First-principles data

Q: What does RPBE on rescaled r2SCAN geometries give for a free-standing 1.62 nm thick (10-10) film of NbSi2 (P6222) (23 atomic layers, both faces Si-terminated and cut 0.66 Å above the next Si layer, 300 K, current along [1-210]) (remark: not checked against measurements)?
A: The width-normalised Sharvin conductance GSh/W is 4.88 G₀/nm, the ballistic conductance per unit area is 0.232 ×10¹⁵ S/m², the bulk-normalized ballistic conductance per area is 0.655 and the electrical conductivity normalized to the bulk value for the same constant relaxation time is 0.389.

Q: What does RPBE on rescaled r2SCAN geometries give for a free-standing 1.48 nm thick (110) film of OsAl (Pm-3m) (7 atomic layers, 300 K, current along [1-10]) (remark: not checked against measurements)?
A: The Sharvin conductance per width GSh/W at a Fermi-level offset of -0.2 eV is 18.9 G₀/nm, the Sharvin conductance per width GSh/W at a Fermi-level offset of -0.1 eV is 18.2 G₀/nm, the Sharvin conductance per width GSh/W at a Fermi-level offset of +0.1 eV is 17.2 G₀/nm and the Sharvin conductance per width GSh/W at a Fermi-level offset of +0.2 eV is 16.0 G₀/nm.

Q: What does PBEsol + non-self-consistent spin-orbit coupling on rescaled r2SCAN geometries give for a freestanding (112) thin film (t = 0.7 nm) of HfAl₃ (I4/mmm) (D022 structure, 3 atomic layers, 300 K, current along [1-10]) (remark: not checked against measurements)?
A: The Sharvin conductance per width GSh/W at a Fermi-level offset of -0.2 eV is 4.42 G₀/nm, the Sharvin conductance per width GSh/W at a Fermi-level offset of -0.1 eV is 4.18 G₀/nm, the Sharvin conductance per width GSh/W at a Fermi-level offset of +0.1 eV is 3.85 G₀/nm and the Sharvin conductance per width GSh/W at a Fermi-level offset of +0.2 eV is 3.47 G₀/nm.

Q: What does PBEsol + non-self-consistent spin-orbit coupling on rescaled r2SCAN geometries give for a free-standing 0.73 nm thick (001) film of HfSi2 (Cmcm) (4 atomic layers, 300 K, current along [1-10]) (remark: not checked against measurements)?
A: The Sharvin conductance per width GSh/W at a Fermi-level offset of -0.2 eV is 4.54 G₀/nm, the Sharvin conductance per width GSh/W at a Fermi-level offset of -0.1 eV is 4.83 G₀/nm, the Sharvin conductance per width GSh/W at a Fermi-level offset of +0.1 eV is 4.35 G₀/nm and the Sharvin conductance per width GSh/W at a Fermi-level offset of +0.2 eV is 3.97 G₀/nm.